According to r2SCAN+rVV10, ThSnSe3 in Cmcm has a shear modulus of 27 GPa and a Young's modulus of 70 GPa. At the r2SCAN+rVV10 level, I₃NbO in C2 shows a shear modulus of 11 GPa and a Young's modulus of 27 GPa. At the r2SCAN+rVV10 level, K2Sn2O3 in Pmna shows a shear modulus of 23 GPa and a Young's modulus of 55 GPa. At the r2SCAN+rVV10 level, PbGd4Se3 in R-3m shows a shear modulus of 32 GPa and a Young's modulus of 83 GPa. At the DFT-r2SCAN level, Gd₂O₇Pb₂ pyrochlore shows a shear modulus of 76 GPa and a Young's modulus of 197 GPa. According to r2SCAN+U, CuNiMnO4 in P4122 has a shear modulus of 64 GPa and a Young's modulus of 171 GPa. According to DFT-r2SCAN, CoGe₄Ni₃ in Pmn2₁ has a shear modulus of 72 GPa and a Young's modulus of 187 GPa. According to DFT-PBEsol, Mg13Cd4Al12 in I-43m has a shear modulus of 25 GPa and a Young's modulus of 65 GPa. At the r2SCAN+D4 level, BiH₂LiO₄ in P1 shows a shear modulus of 29 GPa and a Young's modulus of 74 GPa. At the r2SCAN+U level, Cs₂La₂O₁₀Ti₃ in I4/mmm shows a shear modulus of 47 GPa and a Young's modulus of 114 GPa. At the r2SCAN+D4 level, BiCuTe₂ in Pnma shows a shear modulus of 19 GPa and a Young's modulus of 49 GPa. According to DFT-r2SCAN, Nb2Si in Pnma has a shear modulus of 112 GPa and a Young's modulus of 283 GPa. According to DFT-r2SCAN, AlMg₂Pt in P6₃/mmc has a shear modulus of 56 GPa and a Young's modulus of 142 GPa. At the DFT-r2SCAN level, Cu₃Mg in Pm3̄m shows a shear modulus of 46 GPa and a Young's modulus of 121 GPa. According to DFT-r2SCAN, BiScO4 in Cmmm has a shear modulus of 79 GPa and a Young's modulus of 205 GPa. According to r2SCAN+U, Mg4CoV3P16O48 in P-1 has a shear modulus of 45 GPa and a Young's modulus of 110 GPa.